Computed values

- Hf2BN [Cmcm, #63]: r²SCAN elongation of the equilibrium shape 1.01, flatness of the equilibrium shape 1.18, share of the equilibrium shape on its main form of face 54 %, mean surface energy of the equilibrium shape 2.04 J/m², formation energy of a 5 nm particle -1.128 eV per atom, sphericity of the equilibrium shape 0.871
- La3Nb8O24 [C2/m, #12]: r²SCAN+rVV10 (remark: with most of the surface rearranged) elongation of the equilibrium shape 1.05, flatness of the equilibrium shape 1.01, share of the equilibrium shape on its main form of face 29 %, mean surface energy of the equilibrium shape 1.22 J/m², formation energy of a 5 nm particle -3.046 eV per atom, sphericity of the equilibrium shape 0.93
- YbCu [Pnma, #62]: r²SCAN+rVV10 elongation of the equilibrium shape 1.07, flatness of the equilibrium shape 1.01, share of the equilibrium shape on its main form of face 20 %, mean surface energy of the equilibrium shape 1.16 J/m², formation energy of a 5 nm particle -0.030 eV per atom, sphericity of the equilibrium shape 0.96
- Sc5Ge2Se2 [Cmce]: r²SCAN+rVV10 elongation of the equilibrium shape 1, flatness of the equilibrium shape 1.584, share of the equilibrium shape on its main form of face 37 %, mean surface energy of the equilibrium shape 1.11 J/m², formation energy of a 5 nm particle -1.125 eV per atom, sphericity of the equilibrium shape 0.90